Simulation summary

At the r2SCAN level, triclinic Na₆BiF₁₂ in P-1 shows a nearest neighbours (Bi–F) of 2.00 Å, a nearest neighbours (F–F) of 2.00 Å and a nearest neighbours (Na–F) of 2.16 Å.
According to r2SCAN, orthorhombic Hf₁₁Ni₄Zn₉ in Cmmm has a nearest neighbours (Hf–Ni) of 2.54 Å, a nearest neighbours (Zn–Zn) of 2.69 Å, a nearest neighbours (Ni–Zn) of 2.70 Å and a nearest neighbours (Hf–Zn) of 2.80 Å.
At the r²SCAN+rVV10 level, monoclinic Rb₂PbZrSe₄ in P2/m shows a nearest neighbours (Zr–Se) of 2.69 Å, a nearest neighbours (Pb–Se) of 3.01 Å and a nearest neighbours (Rb–Se) of 3.29 Å.
According to r²SCAN+rVV10, monoclinic CsTlWS₄ in P2₁/m has a nearest neighbours (W–S) of 2.18 Å, a nearest neighbours (Tl–S) of 3.09 Å and a nearest neighbours (Cs–S) of 3.54 Å.
At the r2SCAN level, SrRh4Zn8 in I4/mmm shows a nearest neighbours (Rh–Zn) of 2.56 Å and a nearest neighbours (Sr–Zn) of 2.89 Å.
According to r2SCAN, Ti5NbIn4 in P4/mmm has a nearest neighbours (Ti–Nb) of 2.85 Å and a nearest neighbours (Ti–In) of 2.90 Å.
At the r2SCAN level, orthorhombic LaY₈ in Fmm2 shows a nearest neighbours (Y–Y) of 3.52 Å and a nearest neighbours (La–Y) of 3.58 Å.
According to r²SCAN+rVV10, rhombohedral AuIn₂Te in R-3m has a nearest neighbours (Au–In) of 2.83 Å and a nearest neighbours (In–Te) of 3.09 Å.